Simulation summary

According to r2SCAN+rVV10, RbMgBr3 [P63/mmc] has a calculated band gap of 4.72 eV.
According to r2SCAN, Cu4CaGe2 [R-3m] has a density of states at the Fermi level of 0.27 per eV per atom.
At the r2SCAN shifted to the HSE06 gap + SOC level, Bi2Ni2ZrMg [I-42d] shows a refractive index extrapolated to infinite wavelength of 4.94, an ε∞ of 24.5, a refractive index at 589 nm of 4.44, a long-wavelength refractive-index anisotropy of 0.029, a double refraction for 589 nm light of 0.240 and an E_onset (direct absorption, α = 1/μm) of 0.59 eV.
According to r2SCAN, ordered Ba0.75Sr0.25Zn2 [P3m1] has an average Bader volume of Ba of 27.9 Å³, an average Bader volume of Sr of 21.3 Å³ and an average Bader volume of Zn of 23.4 Å³.